First-principles data

| compound | space group | system | functional | result |
|---|---|---|---|---|
| Na₂S (sodium sulphide) | P6₃/mmc | at 8 gigapascals | PBEsol+D3(BJ) | hole mass (harmonic mean over directions) 0.532 m_e |
| Mg₂GeSiO₆ | Cc | uniaxially strained by +2.4% along [010] | DFT-PBE | hole mass (harmonic mean over directions) 4.242 m_e; energy relative to the unstrained cell 1.817 meV/atom; uniaxial stress, positive in tension 2.239 GPa |